DFT results

WMoN2 (P-3m1, #164), +2% (11-20) biaxial strain, out-of-plane dimension fixed by PBEsol -> average nearest-neighbor distance ⟨d_NN⟩ 2.193 Å, smallest first-neighbour distance of tungsten 2.190 Å, longest W bond length in the first coordination shell 2.194 Å
Sr2RuO2S2 (I4/mmm, #139), +1.5% (110) biaxial strain, out-of-plane dimension fixed by WC -> density of states within about 0.2 eV of the Fermi energy 0.495 states/eV per atom, spin polarization near E_F -45.81 %, highest spin moment of any atom 1.259 μB